First-principles data

We ran r²SCAN on NbRuVW [F4̄3m] and found that its perceptual lightness L* is 83, its CIELAB a* is 1, its CIELAB b* is -1 and its chroma in the CIE L*a*b* colour space is 2.

We ran r²SCAN on Hf₆OZn₆ [Fd3̄m] and found that its perceptual lightness L* is 77, its CIELAB a* is 1, its CIELAB b* is 1 and its chroma in the CIE L*a*b* colour space is 2.

We ran r²SCAN on LuZn₂ [Imma] and found that its perceptual lightness L* is 80, its CIELAB a* is 1, its CIELAB b* is 13 and its chroma in the CIE L*a*b* colour space is 13.

When La2GeSe [P4/mmm] is calculated with r²SCAN+rVV10, the perceptual lightness L* is 63, the CIELAB a* is -1, the CIELAB b* is 2 and the chroma in the CIE L*a*b* colour space is 2.

When AgCa₂Pd₄Sn₃ [P4̄m2] is calculated with r²SCAN, the perceptual lightness L* is 82, the CIELAB a* is 4, the CIELAB b* is 15 and the chroma in the CIE L*a*b* colour space is 16.

We ran r²SCAN on Au₄Ca₂Pt₃ [Fmmm] and found that its perceptual lightness L* is 81, its CIELAB a* is 0.00, its CIELAB b* is 2 and its chroma in the CIE L*a*b* colour space is 2.

When CaGa₉Rh₂ [P6/mmm] is calculated with r²SCAN, the perceptual lightness L* is 84, the CIELAB a* is 0.00, the CIELAB b* is 0.00 and the chroma in the CIE L*a*b* colour space is 0.00.

When ScW₄Zr [F4̄3m] is calculated with r²SCAN, the perceptual lightness L* is 83, the CIELAB a* is -3, the CIELAB b* is 0.00 and the chroma in the CIE L*a*b* colour space is 3.

We ran r²SCAN on CaGaPt [P6₃/mmc] and found that its perceptual lightness L* is 79, its CIELAB a* is -3, its CIELAB b* is 2 and its chroma in the CIE L*a*b* colour space is 4.

When Al₂NiRu [Fm3̄m] is calculated with r²SCAN, the perceptual lightness L* is 75, the CIELAB a* is 1, the CIELAB b* is 2 and the chroma in the CIE L*a*b* colour space is 3.

We ran r²SCAN on Ag₂Zr [P6/mmm] and found that its perceptual lightness L* is 84, its CIELAB a* is -1, its CIELAB b* is 2 and its chroma in the CIE L*a*b* colour space is 2.

When GaGe₃Y₄ [Pmm2] is calculated with r²SCAN, the perceptual lightness L* is 71, the CIELAB a* is -2, the CIELAB b* is -2 and the chroma in the CIE L*a*b* colour space is 3.